{"compound": "SiHCl3* dissociation to SiHCl2* + Cl* on the Ni/Si termination of NiSi(111), Cl-precovered at 6.9 nm⁻²", "system": "1.16 nm² cell", "method": "r2SCAN+rVV10//rev-vdW-DF2", "remark": "not checked against measurements; the layer rearranges into a higher form than its reference, and a lower one may exist", "reaction energy with each species adsorbed separately [eV]": 0.16}
{"compound": "the reaction Zr(CH3)* → Zr(CH2)* + H* on Al-terminated D023-ZrAl3(110)", "method": "optB88-vdW//rev-vdW-DF2", "remark": "this method puts whole depositions too far uphill", "reaction energy with each species adsorbed separately [eV]": 0.19}
{"compound": "H-passivated InN(0001), except at the reaction site", "system": "reaction AlCl3(g) + NH2* → NH(AlCl2)* + HCl(g) (exchange with a surface group; the two bonds swap partners) at a surface In atom, H on three top atoms in four, a neighbouring In bears H, 1.30 nm² cell", "method": "r2SCAN+rVV10", "remark": "not checked against measurements; other bonds change too; the surface rearranged as it relaxed", "energy of the separated products relative to the separated reactants [eV]": -0.24, "E(adsorbed products) − E(separated reactants), before desorption [eV]": -0.48, "product desorption energy [eV]": 0.24}
{"compound": "amorphous GeSe2", "system": "reaction Ge-Se + H2S → Ge-SH + H-Se of one molecule with one Ge-Se bond, at one 2.4 Å bond picked for a low transition state, with the attacked Ge bonded to 4 Se, and the leaving Se to 2 Ge at an angle of 81° to the bond", "method": "rev-vdW-DF2 on r2SCAN+rVV10 geometries", "remark": "the same calculation in r2SCAN+rVV10 missed its lab check on reaction energies; a learned potential made the glass", "energy of the product minus that of the free molecule plus the empty glass [eV]": 0.08}
{"compound": "NH2NH* → NHNH* + H* on Ir(100)", "method": "optB88-vdW//rev-vdW-DF2", "remark": "not checked against measurements", "reaction energy with each species adsorbed separately [eV]": -0.79}
{"compound": "elementary step CH3CH2I* → C2H5* + I* on C2H5-precovered Ru(0001) (4.9 C2H5/nm²)", "system": "1.02 nm² cell", "method": "optB88-vdW//rev-vdW-DF2", "remark": "not checked against measurements; the layer has a lower arrangement that the search missed; the search may have missed a lower arrangement of the layer", "reaction energy with each species adsorbed separately [eV]": -1.54}
{"compound": "surface step NiCl2* → NiCl* + Cl* on the Ni termination of δ-Ni2Si(100) (cell axes b < a < c) covered beforehand with 7.6 CH3 per nm²", "system": "1.05 nm² cell", "method": "RPBE//rev-vdW-DF2", "remark": "this method puts whole depositions too far uphill; the surface itself rearranges; the layer rearranges into a higher form than its reference, and a lower one may exist; the search may have missed a lower arrangement of the layer", "reaction energy with each species adsorbed separately [eV]": -0.67}
{"compound": "OH-terminated α-cristobalite SiO2(101), 4.9 single SiOH/nm²", "system": "reaction O-AlMe(OiPr)* + OH → O-Al(OH)(OiPr)* + Me (ligand's substitution by a radical; following O-H* + AlMe2(OiPr) → O-AlMe(OiPr)* + CH4; the grafted Al is bonded to one O and one OH of the surface), 1.63 nm² cell", "method": "r2SCAN+rVV10", "remark": "not checked against measurements", "energy of the separated products relative to the separated reactants [eV]": -2.08, "E(adsorbed products) − E(separated reactants), before desorption [eV]": -2.41, "product desorption energy [eV]": 0.32}
{"compound": "Al(111) surface, no adsorbates or surface termination groups", "system": "reaction WCl4* → WCl3* + Cl* (further dissociation; following WCl5 → WCl4* + Cl*; the grafted W is bonded to four Al of the surface), 1.10 nm² cell", "method": "RPBE//r2SCAN+rVV10", "remark": "not checked against measurements", "Δ_rE [eV]": 0.36, "energy of reaction to the product, lowest-energy site found [eV]": -0.15}
{"compound": "Ni(111) with 1.2 Br per nm² on its terrace", "system": "etch step *Ni + *Br → NiBr(g) (the Ni is an adatom, and takes Br from the terrace), 0.83 nm² cell", "method": "r2SCAN+rVV10", "remark": "not checked against measurements; the open-shell product is less sure", "E_rxn to the isolated products [eV]": 3.69, "E_des of the gaseous product [eV]": 3.69}
{"compound": "borophosphosilicate glass with three B and two P to 14 Si (modelled as Si28B6P4O75)", "system": "reaction Si-O + CH3OH → Si-OCH3 + H-O of one molecule with one Si-O bond, mean over 3 typical bonds", "method": "r2SCAN on r2SCAN+rVV10 geometries", "remark": "the same calculation in r2SCAN+rVV10 missed its lab check on reaction energies; the glass is a bond-switching model", "energy of the product minus that of the free molecule plus the empty glass [eV]": 0.84}
{"compound": "reaction Al(EtCp)I* → Al(EtCp)* + I* on Al-terminated NiAl(100)", "method": "RPBE//rev-vdW-DF2", "remark": "this method puts whole depositions too far uphill; an adsorbate's ring lies on the surface, and has nearly left its metal", "reaction energy with each species adsorbed separately [eV]": -0.38}
{"compound": "InP (110) surface, no adsorbates", "system": "etch step *InCl + HCl(g) → *InCl-Cl + H (on 1 P), where Cl is shared with In (HCl splitting its H-Cl bond; once the site has reacted with 1 HCl), 1.47 nm² cell", "method": "HSE06-D3(BJ)//r2SCAN+rVV10", "remark": "not checked against measurements; the product is barely a minimum", "ΔE from the separated reactants to the product [eV]": -0.63}
{"compound": "Ge(111) capped by a monolayer of H, one on each topmost Ge", "system": "etch step Cl(g) → Cl (on its neighbour Ge), with the surface's Ge-Ge parted (the first reaction of Cl• near the Ge-Ge back bond of (*Ge)GeCl3; once the site has reacted with 2 HCl), 1.25 nm² cell", "method": "r2SCAN+rVV10", "remark": "not checked against measurements; its electronic state is in doubt; without the halogen atom's spin-orbit coupling", "ΔE from the separated reactants to the product [eV]": -2.03}
{"compound": "reaction H2* → 2 H* on Si-terminated IrSi(011) (axes b < a < c) precovered with 15.3 Si per nm²", "system": "1.57 nm² cell", "method": "optB88-vdW//rev-vdW-DF2", "remark": "not checked against measurements; a stray imaginary mode, so a lower structure may lie near; the surface itself rearranges; the layer is metastable", "reaction energy with each species adsorbed separately [eV]": -1.76}
{"compound": "Pt(CH3)* → Pt(CH2)* + H* on Pt(111)", "method": "RPBE//rev-vdW-DF2", "remark": "this method puts whole depositions too far uphill", "reaction energy with each species adsorbed separately [eV]": 0.33}
{"compound": "amorphous LaAlO3", "system": "reaction Al-O + HCl → Al-Cl + H-O of one molecule with one Al-O bond, at one 1.76 Å bond picked as typical, with the attacked Al bonded to 4 O, and the leaving O to 2 Al and 1 La at angles of 120° and 134° to the bond", "method": "r2SCAN on r2SCAN+rVV10 geometries", "remark": "the same calculation in r2SCAN+rVV10 missed its lab check on reaction energies; a learned potential made the glass; other bonds change too; the search is unsure in glasses with a metal; the molecule falls apart with no barrier; the attacked bond doesn't fully break", "energy of the product minus that of the free molecule plus the empty glass [eV]": 1.11}
{"compound": "otherwise bare InAs(110)", "system": "reaction In(CH3)2* → InCH3* + CH3* (decomposition of an adsorbed fragment; the group's CH3 moves to a surface In atom that is three or more bonds from its site, and its In atom bonds to a surface In atom that is bonded to its site) at two bonded surface atoms (In-CH3 and As-In(CH3)2), 1.57 nm² cell", "method": "ωB97M-V//r2SCAN+rVV10", "remark": "not checked against measurements", "Δ_rE [eV]": 0.59, "energy of reaction to the product, lowest-energy site found [eV]": 0.32}
{"compound": "Mo((CH3)3CN)(N(CH3)2)2(ads) → Mo(N(CH3)2)2(ads) + (CH3)3CN(ads) on Mo5Si3(110) (Si termination)", "method": "r2SCAN+rVV10//rev-vdW-DF2", "remark": "this method puts whole depositions too far uphill", "reaction energy with each species adsorbed separately [eV]": -0.93}
{"compound": "reaction Si2H6* + F* → SiH3SiH2* + HF* on Si-terminated PtSi(011) (axes b < a < c) precovered with 5.1 F per nm²", "system": "1.58 nm² cell", "method": "r2SCAN+rVV10//rev-vdW-DF2", "remark": "not checked against measurements; it may split as it lands; the surface itself rearranges", "reaction energy with each species adsorbed separately [eV]": 0.60}
{"compound": "the reaction CHCHCHCHCHC* → CHCCHCHCHC* + H* on Al/Ru-terminated RuAl(110)", "method": "optB88-vdW//rev-vdW-DF2", "remark": "not checked against measurements", "reaction energy with each species adsorbed separately [eV]": -0.61}
{"compound": "NH-terminated TiN(111) with NH at every N site of the next layer", "system": "reaction N-TiCl3* + NH → N-TiCl2(NH)* + Cl (ligand's substitution by a radical; following N-H* + TiCl4 → N-TiCl3* + HCl; the grafted Ti is bonded to one N and two NH of the surface), 0.93 nm² cell", "method": "r2SCAN+rVV10", "remark": "not checked against measurements", "energy of the separated products relative to the separated reactants [eV]": -0.18}
{"compound": "reaction cyclo[CCHCHCHCH]* → CHCHCHCHC* on Si/Ti-terminated C54-TiSi2(131) (axes a < b < c)", "method": "optB88-vdW//rev-vdW-DF2", "remark": "not checked against measurements", "reaction energy with each species adsorbed separately [eV]": 0.48}
{"compound": "reaction Ti(CH3)Cp2* → Ti(CH3)(Cp)* + (Cp)* on Si-terminated TiSi(210) (axes b < c < a)", "method": "r2SCAN+rVV10//rev-vdW-DF2", "remark": "this method puts whole depositions too far uphill", "reaction energy with each species adsorbed separately [eV]": -0.80}